Calculated properties

We ran r2SCAN+rVV10 on Ga2NaKCl8 in R-3 and found that its energy of formation is -1.74 eV/atom.

We ran r2SCAN+rVV10 on GaInAu2Se4 in I-4 and found that its permittivity at 633 nm (ε1) is 8.7 and its permittivity at 633 nm (ε2) is 9.4.

When AlZnTi3 in Cmcm is calculated with r2SCAN meta-GGA, the states at the Fermi level is 0.46 per eV per atom.

We ran r2SCAN meta-GGA on Ga12AgY3 in P4/mmm and found that its interband ε2 (0.5 eV) is 86, its interband ε2 (0.75 eV) is 67, its interband ε2 (1 eV) is 71, its interband ε2 (1.25 eV) is 52, its interband ε2 (1.5 eV) is 48 and its interband ε2 (2 eV) is 34.

We ran r2SCAN+rVV10 on C14H12Br2N8O4Pd in P-1 and found that its energy of formation is -0.27 eV/atom.

When In3PdRh2La3 in P-62m is calculated with r2SCAN meta-GGA, the elastic constant (C11) is 116 GPa, the elastic constant (C12) is 66.8 GPa, the elastic constant (C13) is 75.7 GPa, the elastic constant (C33) is 123 GPa and the elastic constant (C44) is 40.1 GPa.

When CrN in P63/mmc is calculated with r2SCAN meta-GGA, the field gradient Vzz (Cr) is -2.08 ×10²¹ V/m², the field gradient's asymmetry (Cr) is 0.45, the quadrupole coupling size (Cr) is 7.55 MHz, the highest NQR line (Cr) is 3.90 MHz, the field gradient Vzz (N) is 0.67 ×10²¹ V/m² and the field gradient's asymmetry (N) is 0.29.

We ran r2SCAN meta-GGA on GdLi8O6 in R-3 and found that its mean Bader basin volume (Li) is 3.0 Å³, its mean Bader basin volume (Gd) is 13.8 Å³ and its mean Bader basin volume (O) is 17.6 Å³.

When GaAu5Sr in I-4m2 is calculated with r2SCAN meta-GGA, the absorption of a small sphere in water (400 to 700 nm) is 23 μm²/μm³ and the absorption of a small sphere in water (700 to 1350 nm) is 4.4 μm²/μm³.

When HoB2C2 in P4/mbm is calculated with r2SCAN meta-GGA, the states at the Fermi level is 0.17 per eV per atom.

When ScAuBaSe3 in P21/m is calculated with r2SCAN+rVV10, the energy above hull is 45 meV/atom, the cohesive energy is 4.68 eV/atom, the density is 6.74 g/cm³ and the formation energy with spin-orbit coupling is -1.616 eV/atom.

We ran r2SCAN meta-GGA on CoZr6P2 in P-62m and found that its states at the Fermi level is 0.90 per eV per atom.

We ran r2SCAN meta-GGA on AlAu3Sc2 in P-3m1 and found that its calculated band gap is 0.00 eV.

We ran r2SCAN meta-GGA on RhRu5 in Cm and found that its unscreened plasma energy of free electrons is 7.41 eV, its least unscreened plasma energy over polarisations is 6.66 eV, its lowest plasmon is 10.55 eV, its plasmonic quality −ε1/ε2 at 633 nm is 0.02, its sunlight absorbed by an opaque piece is 26 % and its daylight through a 10 nm film is 6 %.

We ran r2SCAN meta-GGA on Mg3LaAs3 in Pnma and found that its band centre from the valence band top (filled shells, As 4p) is -1.99 eV.

We ran r2SCAN meta-GGA on MgPd3Sn in C2/c and found that its volume is 16.3 Å³/atom.